Computed values

With MACE-MPA-0+D3(BJ) (machine-learned potential), we obtain for Zn2In4SeS7 (space group Pm) a bulk modulus of 50 GPa.

Calculations on LaYAgCu (space group P4mm) with SevenNet-l3i5 (machine-learned potential) yield a bulk modulus of 58 GPa.

Calculations on YPSe4 (space group P-1) with rVV10 yield a bulk modulus of 23 GPa.

With DFT-PBEsol, we obtain for ScZr2N3 (space group P-3m1) a bulk modulus of 249 GPa.

Calculations on TaMoWAl (space group I4/mmm) with DFT-r2SCAN yield a bulk modulus of 205 GPa.

Calculations on ordered HgS0.75Te0.125Se0.125 (space group Pm) with Stillinger-Weber (force field) yield a bulk modulus of 62 GPa.

With BEEF-vdW, we obtain for MgPb3Sn2Se6 (space group P3m1) a bulk modulus of 46 GPa.

Calculations on Sc3SiN (space group P4/mbm) with DFT-PBEsol yield a bulk modulus of 126 GPa.

With MACE-MPA-0+D3(BJ) (machine-learned potential), we obtain for HgAsP (space group R3m) a bulk modulus of 24 GPa.

With MACE-MPA-0 (machine-learned potential), we obtain for Ca3Ni7Ge2 (space group R-3m) a bulk modulus of 84 GPa.

With PET-OMat-S (machine-learned potential), we obtain for Ti3NbSi2 (space group Fmm2) a bulk modulus of 152 GPa.

With PET-OMat-S (machine-learned potential), we obtain for IrNiSi (space group F-43m) a bulk modulus of 212 GPa.